First-principles data

tetragonal PrOBr(001)/cubic Cu$_{2}$O(110)
functional: r²SCAN+rVV10
work of separation: 0.540 J m-2
minimum atom–atom distance between film and substrate: 2.37 Å
dipole-induced potential shift at the interface: -0.877 eV

cubic Ir(100) on a TiO$_{2}$(112) [I4$_{1}$/amd] substrate
functional: r²SCAN+rVV10 with HSE06 band edges
remark: this method failed a lab check: a barrier's change between two metals on one substrate
n-SBH: 0.402 eV
p-SBH: 3.19 eV

P4/mbm Nb3Si2(100) on Pmn21 Cu2CdSiSe4(110)
functional: r²SCAN+rVV10
minimum atom–atom distance between film and substrate: 2.25 Å
dipole-induced potential shift at the interface: -0.971 eV

tetragonal W$_{5}$Si$_{3}$(100)/tetragonal Ti$_{5}$Si$_{4}$(001)
functional: r²SCAN+rVV10
work of separation: 3.48 J m-2
minimum atom–atom distance between film and substrate: 2.39 Å
work function difference (W$_{5}$Si$_{3}$ minus Ti$_{5}$Si$_{4}$): 0.902 eV

rhombohedral Ba$_{3}$As$_{2}$O$_{8}$ (R$\bar{3}$m)
functional: HSE
theoretical band gap E$_{g}$: 6.3 eV

F-43m YNiSb(100) on Fm-3m MgO(100)
functional: r²SCAN+rVV10
work of separation: 0.804 J m-2
minimum atom–atom distance between film and substrate: 1.99 Å
dipole-induced potential shift at the interface: 1.38 eV

orthorhombic RuB$_{2}$(110)/orthorhombic InPO$_{4}$(001)
functional: r²SCAN+rVV10
minimum atom–atom distance between film and substrate: 1.43 Å
dipole-induced potential shift at the interface: 1.89 eV

hexagonal Co(0001) on a cubic AlP(111)A substrate
functional: r²SCAN+rVV10 with HSE06 band edges
remark: this method failed a lab check: a barrier's change between two metals on one substrate
n-SBH: 0.714 eV
p-SBH: 1.55 eV

cubic Li$_{2}$S(110)/cubic La$_{2}$O$_{3}$(110) heterostructure
functional: r²SCAN+rVV10 with HSE06 band edges
barrier height for holes going from Li$_{2}$S to La$_{2}$O$_{3}$: 1.13 eV
barrier height for electrons going from La$_{2}$O$_{3}$ to Li$_{2}$S: 0.545 eV

TiO$_{2}$(101) [P4$_{2}$/mnm]/cubic Be$_{2}$C(111) heterostructure
functional: r²SCAN+rVV10 with HSE06 band edges
barrier height for holes going from TiO$_{2}$ to Be$_{2}$C: -2.61 eV
barrier height for electrons going from Be$_{2}$C to TiO$_{2}$: -1.15 eV

tetragonal Bi$_{2}$OS$_{2}$(001)/orthorhombic BaH$_{2}$(001), lattice match 2
functional: r²SCAN+rVV10
work of separation: 0.455 J m-2
minimum atom–atom distance between film and substrate: 2.66 Å
dipole-induced potential shift at the interface: 1.23 eV

cubic Xe(110)/orthorhombic Ca$_{2}$SiO$_{4}$(100)
functional: r²SCAN+rVV10
work of separation: 0.171 J m-2
minimum atom–atom distance between film and substrate: 3.37 Å
dipole-induced potential shift at the interface: -0.0169 eV

tetragonal MoO$_{2}$(100) on a cubic SrTiO$_{3}$(100) substrate
functional: r²SCAN+rVV10 with HSE06 band edges
remark: this method failed a lab check: a barrier's change between two metals on one substrate
n-SBH: 1.20 eV
p-SBH: 2.13 eV

P6422 TaSi2(10-10) on Pm-3m SrTiO3(110)
functional: r²SCAN+rVV10
minimum atom–atom distance between film and substrate: 1.70 Å
dipole-induced potential shift at the interface: -0.0657 eV

CuGa3As2Se2 (P-4m2)
functional: r²SCAN
r2SCAN electronic dielectric constant: 11.48

monoclinic Cu$_{2}$GeS$_{3}$(010)/cubic GeTe(110), lattice match 2
functional: r²SCAN+rVV10
work of separation: 0.419 J m-2
minimum atom–atom distance between film and substrate: 2.44 Å
dipole-induced potential shift at the interface: 0.242 eV